First-principles data

| crystal | space group | theory | result |
|---|---|---|---|
| Ca₃MgO | No. 221 | phonons alone in r2SCAN, at 300 K | electron λ_mfp (300 K, r2SCAN, any SOC correction applied) 11.2 nm; phonon-limited electrical resistivity at room temperature (r2SCAN, including any spin-orbit correction) 16.45 μΩ·cm |
| Hf₂NZn | No. 194 | r2SCAN | shear modulus μ 94 GPa; Young's modulus of elasticity 235 GPa |